Calculated properties

formula, space group, case, theory, result
orthorhombic AlRu6Zr5, "Immm, no. 71", -, rev-vdW-DF2, "near-Fermi-level density of states (DOS, window half-width ≈ 0.4 eV) 0.303 states/eV per atom"
VNiSi, Pnma, -, PBEsol+SOC, "near-Fermi-level density of states (DOS, window half-width ≈ 0.4 eV) 0.796 states/eV per atom"
monoclinic NiPdSi4Ta2, "Pm, no. 6", -, r2SCAN meta-GGA, "near-Fermi-level density of states (DOS, window half-width ≈ 0.4 eV) 0.381 states/eV per atom"
orthorhombic CoMoP, "Pnma, no. 62", -, DFT-LDA, "near-Fermi-level density of states (DOS, window half-width ≈ 0.4 eV) 0.688 states/eV per atom"
tetragonal In5IrZr, "P4/mmm, no. 123", "hafnium-for-zirconium substitution, sublattice concentration 1/4", GGA-PBEsol, "near-Fermi-level density of states (DOS, window half-width ≈ 0.4 eV) 0.444 states/eV per atom"
orthorhombic Ge5Hf10Mo, "Amm2, no. 38", pair in the far arrangement, HSE06 hybrid DFT, "near-Fermi-level density of states (DOS, window half-width ≈ 0.4 eV) 0.500 states/eV per atom"
monoclinic Se3Sn3Te, "P21/m, no. 11", -, rev-vdW-DF2, "near-Fermi-level density of states (DOS, window half-width ≈ 0.4 eV) 0.387 states/eV per atom"
orthorhombic MgPd4Pt, "Cmmm, no. 65", "neutral interstitial boron atom, simulation box of 36 atoms", GGA-PBEsol, "near-Fermi-level density of states (DOS, window half-width ≈ 0.4 eV) 0.828 states/eV per atom"
Hf2Se2Te4Ti, -, nanosheet, r2SCAN+SOC, "near-Fermi-level density of states (DOS, window half-width ≈ 0.4 eV) 0.242 states/eV per atom"
rhombohedral AlCaGaIr, "R3m, no. 160", "neutral aluminum vacancy, simulation box of 52 atoms", mTASK, "near-Fermi-level density of states (DOS, window half-width ≈ 0.4 eV) 0.341 states/eV per atom"
orthorhombic C7GeSi8, "Pmm2, no. 25", "neutral silicon vacancy (site 3 of 6), simulation box of 64 atoms", GFN1-xTB (tight binding), "near-Fermi-level density of states (DOS, window half-width ≈ 0.4 eV) 0.171 states/eV per atom"
WTi3O8, C2, "N substituting for O (site 3 of 3), 1 in 24", GGA-PBEsol, "near-Fermi-level density of states (DOS, window half-width ≈ 0.4 eV) 0.578 states/eV per atom; spin polarisation in the vicinity of the Fermi level 17.32 %; total spin moment per cell 2.05 μ_B; maximum local spin moment 0.191 μ_B"
rhombohedral Cu2GaY4Zn, "R-3m, no. 166", "neutral gallium-on-yttrium antisite defect (next to 4 Cu, 1 Ga and 3 Zn), simulation box of 32 atoms", SG4, "near-Fermi-level density of states (DOS, window half-width ≈ 0.4 eV) 0.794 states/eV per atom"
rhombohedral La6O12Zr, "R-3, no. 148", "neutral oxygen vacancy (next to 4 La), simulation box of 38 atoms", GGA-PBEsol, "near-Fermi-level density of states (DOS, window half-width ≈ 0.4 eV) 0.864 states/eV per atom"
Ba3CaRh2O9, P-3m1, "C substituting for O (next to 1 Rh), 1 in 18", r2SCAN meta-GGA, "near-Fermi-level density of states (DOS, window half-width ≈ 0.4 eV) 0.270 states/eV per atom; spin polarisation in the vicinity of the Fermi level -79.41 %; total spin moment per cell 6 μ_B; maximum local spin moment 1.030 μ_B"
trigonal GdInIr, "P31m, no. 157", -, r2SCAN meta-GGA, "near-Fermi-level density of states (DOS, window half-width ≈ 0.4 eV) 0.620 states/eV per atom; spin polarisation in the vicinity of the Fermi level 8.62 %; maximum local spin moment 7.132 μ_B"
Hf4Se7Te, P3m1, "neutral Se vacancy (site 7 of 7), 36-atom cell", r2SCAN+D3(BJ), "near-Fermi-level density of states (DOS, window half-width ≈ 0.4 eV) 0.304 states/eV per atom"
tetragonal Ca2CuN2, "I4/mmm, no. 139", -, GGA-PBEsol, "near-Fermi-level density of states (DOS, window half-width ≈ 0.4 eV) 0.591 states/eV per atom"
infinite-layer CaCuO2, -, "tin-for-copper substitution, sublattice concentration 1/8", GGA-PBEsol, "near-Fermi-level density of states (DOS, window half-width ≈ 0.4 eV) 0.119 states/eV per atom"
tetragonal Ag2Au2BiSn, "I4mm, no. 107", "neutral bismuth vacancy, simulation box of 30 atoms", GGA-PBEsol, "near-Fermi-level density of states (DOS, window half-width ≈ 0.4 eV) 0.352 states/eV per atom"
CrB-type tantalum monoboride, -, "niobium-for-tantalum substitution, sublattice concentration 1/14", GGA-PBEsol, "near-Fermi-level density of states (DOS, window half-width ≈ 0.4 eV) 0.211 states/eV per atom"
cubic MgPSr3, "Pm-3m, no. 221", "antimony-for-phosphorus substitution, sublattice concentration 1/8", r2SCAN+SOC, "near-Fermi-level density of states (DOS, window half-width ≈ 0.4 eV) 0.816 states/eV per atom"
hexagonal CoIn2Zr6, "P-62m, no. 189", -, DFT-LDA, "near-Fermi-level density of states (DOS, window half-width ≈ 0.4 eV) 1.166 states/eV per atom"
orthorhombic FeLaSi2, "Cmcm, no. 63", "arsenic-for-silicon substitution (5-fold site), sublattice concentration 1/16", BEEF-vdW, "near-Fermi-level density of states (DOS, window half-width ≈ 0.4 eV) 0.588 states/eV per atom"